[HSE] CaAg2Si2 (I4/mmm, no. 139), +2.4% biaxial strain in the (100) plane: electronic DOS in a window of about ±0.2 eV centered on the Fermi energy = 0.256 states/eV per atom, strain energy = 10.76 meV/atom, average in-plane normal stress (+ tensile, − compressive) = 3.500 GPa